Computed values

Crystal & Space group & Theory & Remark & net magnetic moment μ [μ_B/atom] \\
\hline
rhombohedral Cr3O8Zn3 & R-3m & r2SCAN & - & 0.57 \\
orthorhombic Au8Sn3Sr3 & Pnnm & r2SCAN & - & 0.00 \\
GeSiS4 & I-4 & r2SCAN & - & 0.00 \\
tetragonal GaO6SbSr2 & I4/m & r2SCAN+U & - & 0.00 \\
orthorhombic Lu2O5Ti & Cmcm & r2SCAN+rVV10 & - & 0.00 \\
Pb3(BO3)2 & C2/m & HSE06 & - & 0.00 \\
trigonal Sn2Te3 & P-3m1 & optB86b-vdW & - & 0.00 \\
trigonal Mn2P2Sr & P-3m1 & r2SCAN & - & 0.00 \\
cubic Ca6FNSn2 & Fm-3m & r2SCAN & - & 0.00 \\
tetragonal SrSnO3 & I4/mcm & HSE06 & - & 0.00 \\
cubic Ag4CdGd & F-43m & r2SCAN & - & 0.00 \\
hexagonal Ca3InN3 & P6_3/m & HSE06 & - & 0.00 \\
DyInO3 & Pnma & r2SCAN & 4f moments left out & 0.00 \\
tetragonal SiTeTh & I4/mmm & r2SCAN+rVV10 & - & 0.00 \\
rhombohedral As3Fe4Ge & R3 & r2SCAN & the magnetic order is undecided & 1.33 \\
monoclinic Ag3As7Sn & P2_1/m & r2SCAN & - & 0.00 \\
orthorhombic Rh2V & Cmcm & r2SCAN & - & 0.17 \\
orthorhombic AsCoLiO4 & Pnma & r2SCAN+U & - & 0.00 \\
monoclinic O4PdSe & C2/c & r2SCAN+U & - & 0.00 \\
tetragonal SnTlY & I4_1/amd & r2SCAN+rVV10 & - & 0.00 \\
Heusler Cu2HfAl & Fm-3m & r2SCAN & - & 0.00 \\
monoclinic BaGdKMo3O12 & C2 & r2SCAN+U & the magnetic order is undecided & 0.00 \\
cubic In3Tl & Pm-3m & r2SCAN & - & 0.00 \\
hexagonal La7Pd3 & P6_3mc & r2SCAN & - & 0.00 \\